beta-gold monoselenide, temperature: 300 by Boltzmann equation in PET-OMat, on a structure that the potential relaxed and DFT didn't (remark: without scattering by electrons) → direction-averaged lattice thermal conductivity at 300 K from the phonon BTE with a machine-learning interatomic potential 4.43 W/(m·K), κ$_{ph}$ at 300 K along the most thermally conductive direction, from the BTE using a machine learning potential (MLP) 9.66 W/(m·K), isotropic average of κ$_l$ at 300 K in the absence of isotopic disorder (MLFF-based Boltzmann transport calculation) 4.46 W/(m·K)
GaSiO$_3$ (space group P-31m), temperature: 300, grain: 20 by Boltzmann equation in PET-MAD, on a structure that the potential relaxed and DFT didn't → direction-averaged lattice thermal conductivity at 300 K from the phonon BTE with a machine-learning interatomic potential 35.28 W/(m·K), κ$_{ph}$ at 300 K along the most thermally conductive direction, from the BTE using a machine learning potential (MLP) 41.14 W/(m·K), κ$_L$ along the lowest-κ direction at 300 K (MLIP, BTE) 23.58 W/(m·K), lattice thermal conductivity anisotropy ratio κ$_{max}$/κ$_{min}$ at 300 K (BTE, machine-learned potential) 1.74, isotropic average of κ$_l$ at 300 K in the absence of isotopic disorder (MLFF-based Boltzmann transport calculation) 35.70 W/(m·K), mean ratio of phonon linewidth to phonon frequency at 300 K from the Boltzmann equation with MLIP force constants 0.84 %
Li$_3$BiS$_3$ (space group R-3), temperature: 300 by Boltzmann equation in PET-MAD, on a structure that the potential relaxed and DFT didn't → direction-averaged lattice thermal conductivity at 300 K from the phonon BTE with a machine-learning interatomic potential 1.73 W/(m·K), κ$_{ph}$ at 300 K along the most thermally conductive direction, from the BTE using a machine learning potential (MLP) 1.73 W/(m·K), κ$_L$ along the lowest-κ direction at 300 K (MLIP, BTE) 1.72 W/(m·K), lattice thermal conductivity anisotropy ratio κ$_{max}$/κ$_{min}$ at 300 K (BTE, machine-learned potential) 1.01, isotropic average of κ$_l$ at 300 K in the absence of isotopic disorder (MLFF-based Boltzmann transport calculation) 1.74 W/(m·K), mean ratio of phonon linewidth to phonon frequency at 300 K from the Boltzmann equation with MLIP force constants 3.70 %
HfO2 (space group P42/mnm), temperature: 300 by Boltzmann equation in PET-MAD, on a structure that the potential relaxed and DFT didn't → direction-averaged lattice thermal conductivity at 300 K from the phonon BTE with a machine-learning interatomic potential 24.98 W/(m·K), κ$_{ph}$ at 300 K along the most thermally conductive direction, from the BTE using a machine learning potential (MLP) 31.13 W/(m·K), κ$_L$ along the lowest-κ direction at 300 K (MLIP, BTE) 21.91 W/(m·K), lattice thermal conductivity anisotropy ratio κ$_{max}$/κ$_{min}$ at 300 K (BTE, machine-learned potential) 1.42, isotropic average of κ$_l$ at 300 K in the absence of isotopic disorder (MLFF-based Boltzmann transport calculation) 25.13 W/(m·K), mean ratio of phonon linewidth to phonon frequency at 300 K from the Boltzmann equation with MLIP force constants 1.41 %; vs experimental value: HfO2 (phase not stated): thermal conductivity 1.14 W/(m K) (298 to 698 K)
CdSnF$_6$ (space group R-3), temperature: 300 by Boltzmann equation in PET-OMat, on a structure that the potential relaxed and DFT didn't → direction-averaged lattice thermal conductivity at 300 K from the phonon BTE with a machine-learning interatomic potential 1.89 W/(m·K), κ$_{ph}$ at 300 K along the most thermally conductive direction, from the BTE using a machine learning potential (MLP) 2.34 W/(m·K), κ$_L$ along the lowest-κ direction at 300 K (MLIP, BTE) 1.67 W/(m·K), lattice thermal conductivity anisotropy ratio κ$_{max}$/κ$_{min}$ at 300 K (BTE, machine-learned potential) 1.40, isotropic average of κ$_l$ at 300 K in the absence of isotopic disorder (MLFF-based Boltzmann transport calculation) 1.90 W/(m·K), mean ratio of phonon linewidth to phonon frequency at 300 K from the Boltzmann equation with MLIP force constants 6.46 %
aluminum oxide (space group R-3c), temperature: 300 by Boltzmann equation in PET-MAD, on a structure that the potential relaxed and DFT didn't → direction-averaged lattice thermal conductivity at 300 K from the phonon BTE with a machine-learning interatomic potential 31.24 W/(m·K), κ$_{ph}$ at 300 K along the most thermally conductive direction, from the BTE using a machine learning potential (MLP) 33.78 W/(m·K), κ$_L$ along the lowest-κ direction at 300 K (MLIP, BTE) 29.97 W/(m·K), lattice thermal conductivity anisotropy ratio κ$_{max}$/κ$_{min}$ at 300 K (BTE, machine-learned potential) 1.13, isotropic average of κ$_l$ at 300 K in the absence of isotopic disorder (MLFF-based Boltzmann transport calculation) 31.28 W/(m·K), mean ratio of phonon linewidth to phonon frequency at 300 K from the Boltzmann equation with MLIP force constants 0.84 %; vs experimental value: thermal conductivity 30 W/(m K) (hexagonal)
ordered CaTe$_{0.25}$Se$_{0.75}$ (space group R3m), temperature: 300 by Boltzmann equation in PET-MAD, on a structure that the potential relaxed and DFT didn't → direction-averaged lattice thermal conductivity at 300 K from the phonon BTE with a machine-learning interatomic potential 3.45 W/(m·K), κ$_{ph}$ at 300 K along the most thermally conductive direction, from the BTE using a machine learning potential (MLP) 4.28 W/(m·K), κ$_L$ along the lowest-κ direction at 300 K (MLIP, BTE) 1.77 W/(m·K), lattice thermal conductivity anisotropy ratio κ$_{max}$/κ$_{min}$ at 300 K (BTE, machine-learned potential) 2.42, isotropic average of κ$_l$ at 300 K in the absence of isotopic disorder (MLFF-based Boltzmann transport calculation) 3.53 W/(m·K), mean ratio of phonon linewidth to phonon frequency at 300 K from the Boltzmann equation with MLIP force constants 1.40 %
Ag$_2$ZnGeTe$_4$ (space group I-4), temperature: 300 by Boltzmann equation in PET-MAD, on a structure that the potential relaxed and DFT didn't → direction-averaged lattice thermal conductivity at 300 K from the phonon BTE with a machine-learning interatomic potential 1.83 W/(m·K), κ$_{ph}$ at 300 K along the most thermally conductive direction, from the BTE using a machine learning potential (MLP) 1.84 W/(m·K), κ$_L$ along the lowest-κ direction at 300 K (MLIP, BTE) 1.82 W/(m·K), lattice thermal conductivity anisotropy ratio κ$_{max}$/κ$_{min}$ at 300 K (BTE, machine-learned potential) 1.01, isotropic average of κ$_l$ at 300 K in the absence of isotopic disorder (MLFF-based Boltzmann transport calculation) 1.85 W/(m·K), mean ratio of phonon linewidth to phonon frequency at 300 K from the Boltzmann equation with MLIP force constants 2.87 %